C₁₀H₁₂O₈ in P1̄, no. 2, at 4 GPa by r²SCAN+D3(BJ) -> directionally averaged hole effective mass (harmonic mean) 3.419 m₀
ordered Hf₀.₇₅Zr₀.₂₅O₂ in I4̄2m, no. 121, biaxially strained by +2% in the (001) plane by GGA-PBEsol (remark: doubtful: two programs disagree under PBEsol) -> directionally averaged hole effective mass (harmonic mean) 1.414 m₀